chd adsorbed on Si/Ti-terminated Ti5Si3(0001), chd: 1,3-cyclohexadiene / optB88-vdW//rev-vdW-DF2 (remark: the same calculation in rev-vdW-DF2 missed its lab check; the program warned about an electronic state) / adsorption energy (negative if bound): -2.43 eV / formation energy (against CH4(g) and H2(g)): 4.07 eV
adsorbed TaCl5 on Si-terminated TaSi2(10-12) carrying 7.9 pre-adsorbed Cl per nm², lateral cell area: 1.53 nm² / RPBE//rev-vdW-DF2 (remark: the same calculation in rev-vdW-DF2 missed its lab check on clean surfaces; the surface itself rearranges; the layer rearranges into a lower form than its reference; may include a further rebuilding of the surface) / adsorption energy (negative if bound): 0.23 eV
adsorbed SiH3N(CH3)2 on Si-terminated Mo3Si(110) carrying 7.4 pre-adsorbed Br per nm², lateral cell area: 1.35 nm² / r²SCAN+rVV10//rev-vdW-DF2 (remark: the same calculation in rev-vdW-DF2 missed its lab check on clean surfaces) / adsorption energy (negative if bound): -0.45 eV
cyclo[CH2CH2CH2CH2CHCH] adsorbed on the mixed Mo/Si termination of tetragonal-phase MoSi2(110) / RPBE//rev-vdW-DF2 (remark: the same calculation in rev-vdW-DF2 missed its lab check) / adsorption energy (negative if bound): 0.01 eV / formation energy (against CH4(g) and H2(g)): 6.03 eV
SiH2Cl2 on Ge(100)(2×1) with a single SH and a single H on each dimer, the SH groups aligned on one side of the row, molecular adsorption, coverage 0.78 nm⁻² / ωB97M-V//r²SCAN+rVV10 (remark: not checked against measurements) / adsorption energy (negative if bound): -0.46 eV
adsorbed CoCl2 on Si-terminated CoSi2(111) carrying 6.3 pre-adsorbed I per nm², lateral cell area: 1.12 nm² / RPBE//rev-vdW-DF2 (remark: the same calculation in rev-vdW-DF2 missed its lab check on clean surfaces; the layer rearranges into a lower form than its reference) / adsorption energy (negative if bound): -0.92 eV / change in adsorption energy from the clean surface (positive if weaker): 1.45 eV
CF4 on fluorinated r-TiO2(110) with terminal and bridging F densities of 5.2 and 5.2 nm⁻², molecular adsorption, coverage 0.87 nm⁻² / HSE06-D3//r²SCAN+rVV10 (remark: not checked against measurements; depends on the slab's thickness; the surface is metastable, as it has a lower form) / adsorption energy (negative if bound): -0.16 eV
Hf(NEtMe)4 adsorbed on bare wurtzite ZnO(10-10), coverage 0.54 per nm², intact / RPBE-D3//r²SCAN+rVV10 (remark: not checked against measurements) / adsorption energy (negative if bound): -3.77 eV
CH3 on Cp-covered CoSi(100) (mixed Co/Si termination, initially 1.9 Cp ligands per nm²), lateral cell area: 1.56 nm² / RPBE//rev-vdW-DF2 (remark: the same calculation in rev-vdW-DF2 missed its lab check on clean surfaces) / adsorption energy (negative if bound): -1.64 eV
CH3OH on Me-amd-precovered Ir(111) (2.5 Me-amd/nm²), 1.61 nm² cell, Me-amd: N,N'-dimethylacetamidinate / optB88-vdW//rev-vdW-DF2 (remark: the same calculation in rev-vdW-DF2 missed its lab check on clean surfaces) / adsorption energy (negative if bound): -0.80 eV
OH adsorbate on the clean (110) surface of niobium, molecular adsorption, coverage 0.81 nm⁻² / vdW-DF2 (remark: the same calculation in r2SCAN+rVV10 missed its lab check) / adsorption energy (negative if bound): -4.73 eV
Si2H6 adsorbed on Si0.5Ge0.5(100), with OH on each dimer's Si and H on its Ge, on alternate sides of the row, coverage 0.82 per nm², intact / HSE06-D3//r²SCAN+rVV10 (remark: not checked against measurements; one random arrangement of the alloy; at best metastable, as a reacted form is lower in r2SCAN+rVV10) / adsorption energy (negative if bound): -0.58 eV
SiCl4(ads) on Si-terminated t-WSi2(112) (O precoverage = 12.1 nm⁻²), lateral cell area: 1.24 nm² / optB88-vdW//rev-vdW-DF2 (remark: the same calculation in rev-vdW-DF2 missed its lab check on clean surfaces; the surface itself rearranges; may include a further rebuilding of the surface) / adsorption energy (negative if bound): -0.64 eV / change in adsorption energy from the clean surface (positive if weaker): -0.12 eV
AlI3 adsorbate on the IrAl(110) slab with mixed Al–Ir termination and a pre-existing adlayer of 2.9 CH2CHCH2 units per nm², lateral cell area: 1.02 nm² / RPBE//rev-vdW-DF2 (remark: the same calculation in rev-vdW-DF2 missed its lab check on clean surfaces) / adsorption energy (negative if bound): -0.63 eV
H2O on (CH3)3CN-precovered Mo(110) (2.9 (CH3)3CN/nm²), lateral cell area: 1.75 nm² / rev-vdW-DF2 (remark: this method missed its lab check on clean surfaces) / adsorption energy (negative if bound): -0.49 eV
Al(C2H5)2Cl on Al-terminated Ni2Al3(10-11) / optB88-vdW//rev-vdW-DF2 (remark: the same calculation in rev-vdW-DF2 missed its lab check) / adsorption energy (negative if bound): -1.96 eV / formation energy (against Al(s), CH4(g), HCl(g) and H2(g)): -0.46 eV
acetylacetone (enol) adsorbed on fluorinated MgO(111), with 13.1 bridging F per nm², molecular adsorption, coverage 1.09 nm⁻² / r²SCAN+rVV10 (remark: not checked against measurements) / adsorption energy (negative if bound): -0.49 eV
HI on nickel-terminated δ-Ni2Si(100) (axes b < a < c) with a pre-existing iodine coverage of 6.7 atoms per nm², lateral cell area: 1.05 nm² / RPBE//rev-vdW-DF2 (remark: the same calculation in rev-vdW-DF2 missed its lab check on clean surfaces) / adsorption energy (negative if bound): 0.28 eV / change in adsorption energy from the clean surface (positive if weaker): 0.61 eV
Si2H6 adsorbed on Ru(0001) precovered with 1.3 hfac per nm², 1.59 nm² cell, hfac: hexafluoroacetylacetonate / RPBE//rev-vdW-DF2 (remark: the same calculation in rev-vdW-DF2 missed its lab check on clean surfaces; an adsorbed state may be short-lived; only a state on top of the layer, and a chemisorbed one may have been missed; it may split as it lands) / adsorption energy (negative if bound): 0.18 eV
W(CO)6 adsorbate on the clean (111) surface of aluminum, molecular adsorption, coverage 0.91 nm⁻² / r²SCAN+rVV10 (remark: this method missed its lab check; at best metastable, as a reacted form is lower in r2SCAN+rVV10) / adsorption energy (negative if bound): -0.37 eV
atomic N adsorbed on fluorinated rutile GeO2(110), with 5.6 terminal F and 5.6 bridging F per nm², coverage 0.93 per nm² / rev-vdW-DF2//r²SCAN+rVV10 (remark: not checked against measurements; depends on the slab's thickness; at best metastable, as a reacted form is lower in r2SCAN+rVV10) / adsorption energy (negative if bound): -0.08 eV / adsorption energy (against half a free N2 molecule): 5.08 eV
Al(CH3CH(CH2)CH3)2F/Al-terminated D0₂₃-ZrAl3(110) / RPBE//rev-vdW-DF2 (remark: the same calculation in rev-vdW-DF2 missed its lab check; some starts fell apart, so it may be short-lived) / adsorption energy (negative if bound): -0.41 eV / formation energy (against Al(s), CH4(g), HF(g) and H2(g)): 4.62 eV
RhF6 adsorbate on RhSi(011) in the MnP structure type (axis setting b < a < c), Si-terminated and precovered with 12.6 Si atoms per nm², lateral cell area: 1.58 nm² / r²SCAN+rVV10//rev-vdW-DF2 (remark: the same calculation in rev-vdW-DF2 missed its lab check on clean surfaces; the surface itself rearranges; the layer rearranges into a higher form than its reference, and a lower one may exist; an adsorbed state may be short-lived; it may split as it lands; the search may have missed a lower arrangement of the layer) / adsorption energy (negative if bound): -8.54 eV
hexafluoroacetylacetone (enol) adsorbed on fluorinated monoclinic ZrO2(-111), with 18.0 F per nm², coverage 0.75 per nm², intact / r²SCAN+rVV10 (remark: not checked against measurements; the surface is metastable, as it has a lower form; a bond of the surface opens) / adsorption energy (negative if bound): -1.10 eV